First-principles data

When Sn2ZrSe6 [R-3] is calculated with LDA (VWN), the electronic density of states near the Fermi level (within about 0.2 eV) is 0.203 states/eV per atom.

When Mo3Mn [Cmmm, no. 65] is calculated with vdW-DF-cx, the electronic density of states near the Fermi level (within about 0.2 eV) is 0.788 states/eV per atom, the average Fermi velocity is 4.645 10⁵ m/s, the degree of spin polarisation around E_F is 23.58 % and the largest local magnetic moment (spin contribution) is 1.768 Bohr magnetons.

We ran HSE06 on Ba2Zn4Al2SiGe [Amm2, no. 38] (uniaxial [001] strain of -1.5%) and found that its electronic density of states near the Fermi level (within about 0.2 eV) is 0.313 states/eV per atom.

When BaLuTe2 [P4/mmm, no. 123] (with the lattice vectors of BaLaTe2) is calculated with WC, the electronic density of states near the Fermi level (within about 0.2 eV) is 0.634 states/eV per atom and the average Fermi velocity is 5.165 10⁵ m/s.

When TiCoSi [P4/nmm] (at 10 GPa) is calculated with HSE06, the electronic density of states near the Fermi level (within about 0.2 eV) is 0.551 states/eV per atom.

We ran vdW-DF3-opt1 on BaZnSnSi2 [I-4m2, no. 119] (with the lattice vectors of BaZnAlSi2) and found that its electronic density of states near the Fermi level (within about 0.2 eV) is 0.497 states/eV per atom.

When Au6Cu [P4/mmm, no. 123] is calculated with HSE06, the electronic density of states near the Fermi level (within about 0.2 eV) is 0.213 states/eV per atom.

We ran PBEsol on A15 trimolybdenum silicide (with the lattice vectors of Ti3Si) and found that its electronic density of states near the Fermi level (within about 0.2 eV) is 0.518 states/eV per atom.